Nb4BAs3 in P63/mmc, (10-17) face by PBEsol => WF 4.32 eV
Ni2Cu4Ga6Al3 in P4/mmm by r2SCAN => cell volume per atom 14.0 Å³ per atom
Fe2Se3S in Pm, start: HSE06 by G0W0@HSE06 => lowest direct QP gap from one-shot GW starting from HSE06 1.46 eV, difference between the lowest direct and fundamental band gaps (E_dir − Eg) from G₀W₀ on top of HSE06 0.18 eV
Cd2Ge2As3P in C2, (101) surface by r²SCAN+rVV10 => γ_surf 0.75 J/m^2
MoB2S4 in P63/mmc by r²SCAN+rVV10 => cell volume per atom 15.5 Å³ per atom
RbTlGa2Te3 in C2/m, (131) face by r²SCAN+rVV10 => γ_surf 0.31 J/m^2
Ca3MgPd2Ag in Cmcm, spin-orbit: if heavy by phonons alone in r²SCAN, at 300 K => intrinsic (phonon-limited) resistivity ρe-ph at room temperature (r²SCAN plus SOC correction, if any) 15.47 micro-ohm cm, electron MFP at room temperature (r²SCAN, incl. SOC correction if any) 12.8 nm
LiGe in P4/mmm, (101) face by r2SCAN => γ_surf 0.62 J/m^2
La2Sn2O7 in Fd-3m, temperature: 300 by Boltzmann equation in PET-MAD, on a structure that the potential relaxed and DFT didn't => average phonon thermal conductivity at room temperature from Boltzmann transport with an ML potential 6.14 W m-1 K-1, MLIP-BTE lattice thermal conductivity κL in the best-conducting direction at room temperature 6.14 W m-1 K-1, smallest eigenvalue of κ_lat (ML potential, phonon BTE, T = 300 K) 6.14 W m-1 K-1, highest-to-lowest directional ratio of lattice thermal conductivity κl at room temperature obtained by solving the BTE with a machine learning potential (MLP) 1.00, Tr(κL)/3 of the isotope-pure crystal at room temperature from the phonon Boltzmann equation with an ML interatomic potential 6.17 W m-1 K-1, phonon ⟨Γ/ω⟩ at room temperature (MLIP, BTE) 2.16 %
Ga4Al2P4S3 in Pmn21 by r²SCANh, of the electrons alone, at long wavelengths => birefringence δ 0.130, optical refractive index 2.570
AuSi2P3 in P3m1, (01-11) face by r2SCAN => γ_surf 0.50 J/m^2
AcVO4 in P21/c by r2SCAN => lattice contribution to the thermal conductivity at 600 K, maximized over direction (Boltzmann equation, r2SCAN functional) 1.27 W m-1 K-1
Sc7SiS5 in Cmcm by r2SCAN => ωp,mid/ωp,max (principal values) 0.96, total solar absorptance of a smooth, flat surface 46 %, daylight transmittance at a film thickness of 200 nm 0.00 %, plasmonic FOM (−Re ε/Im ε) at 555 nm 0.24, power reflection coefficient at 555 nm 41 %, variation of reflectance R with polarisation at 555 nm 2 points
AlGe2 in Pmma by r2SCAN => B0 70 GPa
YCrO4F in C2/m by HSE06 => birefringence at 193 nm from the HSE06 band structure 0.322, real part of the complex refractive index at 193 nm from HSE06 bands 1.93
LiYMgWN4 in Pc by PBEsol => maximum longitudinal piezoelectric stress coefficient 2.40 C/m2, maximum longitudinal piezoelectric strain coefficient 54.9 pC/N, highest longitudinal piezoelectric g constant 203.9 mV m/N, maximum shear-mode piezoelectric charge coefficient 70.0 pC/N, piezoelectric d coefficient for hydrostatic loading 17.6 pC/N, largest squared coupling factor of the longitudinal thickness mode 29.5 %
Ag2Cu4Ta2TeSe7 in Pm by r²SCAN+rVV10 => rigidity modulus 19 GPa, Young's modulus of elasticity 47 GPa
ZnSi2Se in R3m, (11-20) face by r2SCAN => VBM depth below vacuum 5.10 eV
LiGaAs4 in F222 by r²SCAN+rVV10 => density 4.72 g/cm³, energy above the lowest-energy combination of other phases 34 meV/atom, cohesive energy per atom 3.12 eV/atom
ReGaSi in I4mm by r2SCAN => net magnetic moment μ 0.00 μ_B/atom
Tl3MoF6 in C2/m by r2SCAN (remark: the magnetic order is undecided) => maximum local moment m_max 1.70 μB, μ0M 0.18 T, energy by which FM order is favored over the best competing order 0.0 meV per magnetic atom
Cs4BeBiAs in P21/m by r²SCAN+rVV10 => density 4.18 g/cm³, energy above the lowest-energy combination of other phases 52 meV/atom, cohesive energy per atom 2.31 eV/atom
Zn2GeCl3F3 in Pna21 by HSE06 => calculated Eg^dir 5.53 eV, density 2.73 g/cm³
YScZr2N4 in R-3m by r2SCAN => cell volume per atom 12.4 Å³ per atom